Simulation summary

Boltzmann equation in r2SCAN+rVV10, with Ge's mass set to 114.8 predicts that CdIn2GeN4 (space group I-42m) (temperature: 300, grain: 20, mass of: Ge, mass: 114.8) has a mean lattice thermal conductivity in grains of 20 nm at 300 K by the Boltzmann equation in r2SCAN, with one element's mass changed of 6.55 W/(m K).
rev-vdW-DF2 predicts that Nb3B2C2 (space group R-3m, no. 166) has a magnetic moment of 0.00 μB/atom.
r²SCAN predicts that VAg4Au4 (space group I4/mmm, no. 139) has a density of 13.58 g/cm³, an energy above competing phases of 68 meV/atom, a cohesive energy of 3.35 eV/atom and a states at Fermi level of 0.49 per eV per atom.
full matrix elements in PBEsol, on HSE06's bands predicts that TlHoS2 (space group R-3m) has an electron mobility from full matrix elements of 17 cm²/(V s).